According to r2SCAN+rVV10, a short-circuited Ru(0001)/Hf0.5Zr0.5O2(111)/Ru(0001) capacitor with a polar Pca2_1 film (6 cation planes thick, ordered alloy, hcp Ru strained to fit the film, abrupt single-domain model, polarization counted from cubic fluorite, with 1/4 O removed for each outermost cation at its top interface, polarized away from the top interface) (remark: not checked against measurements) has an out-of-plane zero-field polarization of the structure at the film center, relative to cubic fluorite of 35.4 μC cm⁻², an electric flux density at the center of the film of 36.6 μC cm⁻², a relative change in out-of-plane lattice spacing from bulk to film center at the same in-plane lattice of -0.1 % and an average out-of-plane polar off-centering of cations relative to anions in the bulk of 0.17 angstrom.